optB88-vdW//r²SCAN+rVV10 gives Hf(NO3)4 adsorbed on a full inhibitor layer of (dimethylamino)trimethylsilane (bound by SiMe3(NMe2) + H* → SiC3H9* + C2H7N; 2.5 per nm²), less one molecule per cell, on OH-terminated amorphous HfO<sub>2</sub> (6.7 OH nm⁻²) (1.19 nm² cell) (remark: not checked against measurements; one patch of a glass that a learned potential made) a molecular ΔE<sub>ads</sub> (negative for binding) of -2.14 eV. transition-state theory on optB88-vdW//r²SCAN+rVV10 gives the reaction Co(CO)3(NO) → Co(CO)3* + NO* on bare TiN(100) (1.16 nm² cell, gas at 10 Pa) (remark: r2SCAN+rVV10 missed its lab check on sticking probabilities; its electronic state is in doubt; the adsorbed molecule has a nearly broken bond; the product can fall back, so it assumes a further step that takes 1 s; the saddle may be that of another motion; with estimated vibrations) a log10(r<sub>net</sub> / s⁻¹) per site at 150 °C, competing reactions neglected of 0.4, a log10(r<sub>net</sub> / s⁻¹) per site at 250 °C, competing reactions neglected of 2.9, a log10(r<sub>net</sub> / s⁻¹) per site at 350 °C, competing reactions neglected of 3.4 and a log10(r<sub>net</sub> / s⁻¹) per site at 450 °C, competing reactions neglected of 2.4. r²SCAN+rVV10 predicts that an inhibitor layer of butanethiol (bound by BuSH → C4H9S* + ½ H2) on (0001) face of ruthenium with atomic oxygen adsorbed in one of every four hcp hollows (2×2 periodicity) (1.76 nm² cell, 0.6 molecules per nm²) has a work function Φ of 4.68 eV. r²SCAN+rVV10 gives the reaction [C3H5O]* + Hf(NMe2)4 → NMe2* + [C3H5O]Hf(NMe2)3* (Hf(NMe2)4 = tetrakis(dimethylamido)hafnium) at a full inhibitor layer of acetone (bound by acetone → C3H5O* + ½ H2; 4.7 per nm²), less one molecule per cell, on bare W(110) (1.48 nm² cell) (remark: not checked against measurements) a ΔE<sub>rxn</sub> (separated reactants → adsorbed products) of -0.16 eV. r²SCAN+rVV10 gives dicarbonyl(methylcyclopentadienyl)(nitrosyl)molybdenum adsorbed on amorphous MoO<sub>3</sub> with 4.1 OH/nm² (model of the native oxide on Mo) (1.46 nm² cell) (remark: one patch of a glass that a learned potential made) a shortest O–H distance between the molecule and the surface (O in the molecule, H in the surface) of 1.74 angstrom and a Bader net charge of the adsorbate of 0.10 e. transition-state theory on HSE06-D3(BJ)//r²SCAN+rVV10 predicts that the reaction [C9H17N2]* + Ru(tmm)(CO)3 → [C9H17N2]Ru(tmm)(CO)2* + CO (Ru(tmm)(CO)3 = tricarbonyl(trimethylenemethane)ruthenium) at a full inhibitor layer of 1,3-diisopropylimidazol-2-ylidene (bound by IiPr + H* → C9H17N2*; 0.7 per nm²) on amorphous SiO<sub>2</sub> with a methylated surface, used as a model of SiOCH, having 2.8 Si-CH<sub>3</sub> and 1.4 OH per square nanometer (1.45 nm² cell, gas at 10 Pa) (remark: not checked against measurements; a higher saddle may lie on the way; a product has no bond to the surface, and might desorb; an upper limit; from a constrained structure, not a true saddle; one patch of a glass that a learned potential made; the slab may have a lower form; with estimated vibrations) has a decadic logarithm of the reverse reaction rate constant, k in s⁻¹, at 250 °C of 6.7. optB88-vdW//r²SCAN+rVV10 predicts that H2 adsorbed on a full inhibitor layer of 1,3-dimethylimidazol-2-ylidene (bound by IMe → C5H7N2* + ½ H2; 3.4 per nm²) on bare Cu(111) (1.48 nm² cell) (remark: r2SCAN+rVV10 missed its lab check on layers' densities and losses) has a molecular ΔE<sub>ads</sub> (negative for binding) of -0.09 eV. rev-vdW-DF2//r²SCAN+rVV10 predicts that the reaction [C6H5N]H* + Hf(NMe2)4 → [C6H5N]Hf(NMe2)3* + HNMe2 (Hf(NMe2)4 = tetrakis(dimethylamido)hafnium) at a full inhibitor layer of aniline (bound by aniline → C6H6N* + H*; 2.7 per nm²) on bare NiSi(010), in the setting Pnma, whose b is the shortest axis (1.13 nm² cell) (remark: not checked against measurements; an unconfirmed saddle; other bonds change too; the slab has a lower form) has a TS energy relative to separated reactants of 0.44 eV and an energy barrier with respect to the adsorbed state of 1.37 eV. r²SCAN+rVV10 gives the reaction Mo(PhEt)2 → Mo(PhEt)* + PhEt (Mo(PhEt)2 = bis(ethylbenzene)molybdenum) on non-crystalline Al<sub>2</sub>O<sub>3</sub> with an areal fluorine density of 7.2 atoms nm⁻² (2.22 nm² cell) (remark: this method missed its lab check on barriers; a higher saddle may lie on the way; a lower path may exist; one patch of a glass that a learned potential made; the saddle covers only part of the step; the slab has a lower form) an energy barrier with respect to the adsorbed state of 2.33 eV. transition-state theory on optB88-vdW//r²SCAN+rVV10 predicts that the reaction C5H13O2Si* → C3H7* + C2H6O2Si* at a full inhibitor layer of trimethoxy(propyl)silane (bound by Si(nPr)(OMe)3 → SiC5H13O2* + CH3O*; 1.3 per nm²) on bare TiSi<sub>2</sub>(001) in the C54 phase (1.57 nm² cell) (remark: r2SCAN+rVV10 missed its lab check on layers' densities and losses; other bonds change too; the product can fall back, so it assumes a further step that takes 1 s; the products may lie far above their lowest places; the slab has a lower form; with estimated vibrations) has a log10(r<sub>net</sub> / s⁻¹) per site at 150 °C, competing reactions neglected of -9.8. transition-state theory on rev-vdW-DF2//r²SCAN+rVV10 predicts that the reaction Mo(NtBu)2(NMe2)2 → Mo(NtBu)2(NMe2)* + NMe2* (Mo(NtBu)2(NMe2)2 = bis(tert-butylimido)bis(dimethylamido)molybdenum) on clean Co(0001) surface (1.47 nm² cell, gas at 10 Pa) (remark: this method missed its lab check on sticking probabilities; from a constrained structure, not a true saddle; with estimated vibrations) has a common logarithm of the forward reaction rate coefficient (per second, from the adsorbed state) at 250 °C of 11.3. transition-state theory on HSE06-D3(BJ)//r²SCAN+rVV10 gives the reaction NH2* + ethanedithiol → C2H5S2* + NH3 (ethanedithiol = 1,2-ethanedithiol) on amorphous Si<sub>3</sub>N<sub>4</sub> surface with 4.3 NH<sub>2</sub> nm⁻² and 4.3 NH nm⁻² (1.16 nm² cell, gas at 10 Pa) (remark: not checked against measurements; its edge-sharing tetrahedra may be unusually reactive; one patch of a glass that a learned potential made; the slab has a lower form) an activation energy from the local Arrhenius slope for gaseous product desorption at 250 °C of 0.42 eV and a decadic logarithm of the rate constant for release of the gaseous product from the surface in s⁻¹ at 250 °C of 10.7. r²SCAN+rVV10 gives the reaction MoO2Cl2 → MoO2Cl2* (between the inhibitors) at a full inhibitor layer of butanethiol (bound by BuSH → C4H9S* + ½ H2; 6.5 per nm²), less one molecule per cell, on pristine NiAl(110) (0.92 nm² cell) (remark: not checked against measurements; the reference layer relaxed to a lower form) a ΔE<sub>rxn</sub> (separated reactants → adsorbed products) of -2.64 eV. transition-state theory on optB88-vdW//r²SCAN+rVV10 predicts that the reaction C6H13S* → C6H13* + S* at a full inhibitor layer of hexanethiol (bound by HexSH → C6H13S* + ½ H2; 5.9 per nm²) on bare Mo(110) (1.54 nm² cell) (remark: r2SCAN+rVV10 missed its lab check on layers' densities and losses; the loss may only thin the layer; the product can fall back, so it assumes a further step that takes 1 s; the products may lie far above their lowest places; with estimated vibrations) has a log10(r<sub>net</sub> / s⁻¹) per site at 150 °C, competing reactions neglected of -2.1, a log10(r<sub>net</sub> / s⁻¹) per site at 250 °C, competing reactions neglected of -1.7, a log10(r<sub>net</sub> / s⁻¹) per site at 350 °C, competing reactions neglected of -1.5 and a log10(r<sub>net</sub> / s⁻¹) per site at 450 °C, competing reactions neglected of -1.3.